Calculated properties

Task: estimate the r²SCAN result for BaPbSi$_2$O$_6$ (P2$_1$).
Answer: r2SCAN high-frequency relative permittivity 3.15

Task: estimate the r²SCAN result for Zr$_3$TaC$_4$ (zirconium tantalum carbide) (Pm-3m).
Answer: shear modulus of elasticity 197 GPa and elastic modulus 470 GPa

Task: estimate the HSE06 result for BaGdCl$_5$ (barium gadolinium chloride) (C2/c).
Answer: calculated E$_g$ (direct) 5.25 eV

Q: What does r²SCAN give for LiPa$_3$O$_8$ (lithium protactinium oxide) (Pm-3m)?
A: The ρ is 9.13 g/cm^3, the signed distance to the hull of all other phases (positive above) is -32 meV/atom and the E$_{coh}$ per atom is 7.28 eV/atom.

Task: estimate the r²SCAN result for Va$_{\mathrm{Mn}}^{×}$ in HfMnGe (hafnium manganese germanide) (P-62m).
Answer: total magnetic moment change ΔM upon vacancy formation -2.93 Bohr magnetons

Q: What does r²SCAN give for CrGe$_2$ (chromium germanide) (P6$_2$22)?
A: The ρ is 7.12 g/cm^3, the signed distance to the hull of all other phases (positive above) is 188 meV/atom, the E$_{coh}$ per atom is 3.57 eV/atom and the DOS(E$_F$) is 0.45 per eV per atom.

Q: What does r²SCAN give for Y2PtS (Cmcm)?
A: The compression modulus is 99 GPa.

Task: estimate the r²SCAN result for Ti$_3$Cr$_2$Ge$_3$ (titanium chromium germanide) (P6$_3$/mcm).
Answer: ρ 6.40 g/cm^3, signed distance to the hull of all other phases (positive above) 30 meV/atom, E$_{coh}$ per atom 4.56 eV/atom and DOS(E$_F$) 0.87 per eV per atom

Q: What does r²SCAN give for the (0001) surface of Nb-Ni-Ga compound Nb$_2$Ni$_3$Ga (P6$_3$/mmc)?
A: The r²SCAN adsorption energy of F is -1.796 eV.

Q: What does a search for hops corrected in HSE06 (with a learned potential, which alone relaxed some or all structures) give for monoclinic AlNbO$_4$ (ion: O, by: vacancy, directions: 3) (remark: here with no correction for the supercell's size)?
A: The O vacancy migration barrier for 3D diffusion (HSE06) is 2.00 eV.

Q: What does r²SCAN give for the (105) surface of PrRh2Si2 (I4/mmm)?
A: The specific surface energy is 1.61 J m⁻².

Task: estimate the GGA-PBEsol result for Nb$_2$RuB$_2$ (niobium ruthenium boride) (P4/mnc).
Answer: compression modulus 290 GPa